{"formula": "Ga-Zn-O in the amorphous phase (Ga:Zn at. ratio 1:5)", "case": "Zn atom (bonded to 4 O at 1.94 to 2.05 Å), quenched structure 3, no defects", "xc": "LAK on r²SCAN geometries", "remark": "such values missed their lab check; a learned potential made the glass", "C_Q(⁶⁷Zn) [MHz]": -14.5}
{"formula": "In-Zn-O in the amorphous phase (In:Zn at. ratio 1:5)", "case": "Zn atom (bonded to 4 O; 2.31 Å from the defect) at interstitial H (charge +1; as a hydroxyl; nearest metals Zn at 2.3 Å, Zn at 2.3 Å, Zn at 2.6 Å, Zn at 2.6 Å and Zn at 2.7 Å)", "xc": "LAK on r²SCAN geometries", "remark": "such values missed their lab check; a learned potential made the glass; the sign means little, as η is near 1", "C_Q(⁶⁷Zn) [MHz]": 13.5}